Computed values

crystal; space group; method; heat of formation [eV per atom]
Tm2V5Rh3; Ibam; DFT-PBE; -0.20
HfWCrC3; P3m1; PET-OMat-S (machine-learned potential); -0.22
HfZr3O8; C222; DFT-PBEsol; -3.55
AlAgCu2; P-3m1; PET-OMat-S (machine-learned potential); -0.02